{"formula": "monoclinic hafnium oxide", "case": "oxygen divacancy (v_O–v_O), in its lowest form at each charge", "xc": "DD-r2SCAN", "remark": "not checked against measurements", "relaxation volume at charge -1, Fermi level at the top of the valence band [Å3]": -1.3, "V_rel (q = -1, EF = CBM) [Å3]": -2.5}